DFT results

Within vdW-DF-cx, Na2Ge4O9 (Pca2_1, No. 29) is found to have a hole effective mass (harmonic mean over directions) of 2.379 mₑ.
ordered Cd0.6Zn0.4Se0.4Te0.6 (R3m, No. 160) (under +6.75% shear between [1-100] and [0001]) was studied in PBEsol (remark: doubtful: the gap is so narrow that the bands may be inverted), where its hole effective mass (harmonic mean over directions) equals 0.212 mₑ.
tetragonal CaTiO3 (I4/mcm) (+2.4% uniaxial strain along [100]) was studied in PBEsol (remark: doubtful), where its hole effective mass (harmonic mean over directions) equals 1.956 mₑ.
YScRh2Te2 (P-4m2, No. 115) was studied in PBEsol, where its hole effective mass (harmonic mean over directions) equals 0.185 mₑ.
Within r2SCAN, W2CrS4Se2 (P3m1, No. 156) is found to have a hole effective mass (harmonic mean over directions) of 1.036 mₑ.
Within WC, Cs3MoO3H3 (R3, No. 146) (+2% strain applied along the [1-100] axis) (remark: doubtful) is found to have a hole effective mass (harmonic mean over directions) of 9.181 mₑ.
CsAg2TlSe2 (P-3m1, No. 164) was studied in r2SCAN, where its hole effective mass (harmonic mean over directions) equals 0.531 mₑ, its GH equals 15.61 GPa, its aggregate Young's modulus Y (VRH) equals 40.70 GPa, its elastic constant C11 equals 70.79 GPa and its elastic constant C12 equals 37.55 GPa.
Within r2SCAN+D3(BJ), antimony trioxide (Sb2O3) (P2_1/m, No. 11) (remark: doubtful) is found to have a hole effective mass (harmonic mean over directions) of 1.190 mₑ.
Within rVV10, C2H6Zn (P2_1/c, No. 14) (using the C2H6Hg cell parameters) (remark: doubtful) is found to have a hole effective mass (harmonic mean over directions) of 2.913 mₑ.
Within rVV10, C6H12Bi2O8 (P-1, No. 2) (remark: doubtful) is found to have a hole effective mass (harmonic mean over directions) of 1.990 mₑ.
Within PBEsol, Tl2H4AsPO8 (C2) is found to have a hole effective mass (harmonic mean over directions) of 2.511 mₑ.
NaIBr2 (R-3m, No. 166) was studied in SCAN, where its hole effective mass (harmonic mean over directions) equals 1.510 mₑ.
BiGaO3 (P4mm, No. 99) was studied in vdW-DF, where its hole effective mass (harmonic mean over directions) equals 0.727 mₑ.
ordered Sr1.5Ca2.5NiS6 (R32, No. 155) ((11-20) biaxial strain, ε = -1.6%) was studied in PBEsol (remark: doubtful: the gap is so narrow that the bands may be inverted), where its hole effective mass (harmonic mean over directions) equals 0.626 mₑ.
Within PBEsol, HfTa2WO10 (P4) (at 10 GPa) (remark: doubtful) is found to have a hole effective mass (harmonic mean over directions) of 0.575 mₑ.
zinc tantalate (ZnTa2O6) (P4_2/mnm, No. 136) was studied in r2SCAN, where its hole effective mass (harmonic mean over directions) equals 1.881 mₑ and its median energy of optical transitions equals 7.209 eV.